Calculated properties

An O atom (bonded to 1 In, 1 Ga and 1 Zn; 3.18 Å from the defect) at an O vacancy holding one H (charge +1; as H on metal; the missing O was bonded to 2 Ga and 1 Zn; nearest metals Ga at 1.9 Å, Zn at 2.4 Å, Ga at 2.9 Å, Ga at 3.0 Å and In at 3.5 Å) in amorphous InGaZnO4 was studied in LAK on r²SCAN geometries (remark: such values missed their lab check; a learned potential made the glass), where its ¹⁷O C_Q equals 5.87 MHz.

Within HSE06 on r²SCAN geometries, an O atom (bonded to 3 In and 1 Zn; 2.47 Å from the defect) at interstitial H (charge -1; as a hydroxyl; nearest metals Zn at 2.2 Å, In at 2.5 Å, In at 2.7 Å, Ga at 3.3 Å and Ga at 3.3 Å) in amorphous mixed oxide of indium, gallium and zinc in the atomic proportions 3:1:2 (remark: such values missed their lab check; a learned potential made the glass; the structure isn't a minimum in HSE06; it may ionize in a larger cell; metals trap two of the electrons, and in HSE06 such forms are almost never as stable as charge +1; includes a lasting rearrangement of the glass) is found to have a ¹⁷O C_Q of 2.06 MHz.